Simulation summary

aniline adsorbed on hydroxylated α-Al2O3(0001), with 15.3 bridging OH per nm², adsorbed without dissociation, 0.73/nm² by ωB97M-V//r2SCAN+rVV10 (remark: not checked against measurements) -> electronic adsorption energy ΔE_ads, exothermic negative -0.78 eV
HCl on Cl-precovered Rh(111) (6.0 Cl/nm²), A = 1.01 nm² by rev-vdW-DF2 (remark: this method missed its lab check on clean surfaces) -> adsorbate binding energy (negative = attractive) -0.47 eV, adsorption energy relative to that on the clean surface (positive = destabilized) -0.14 eV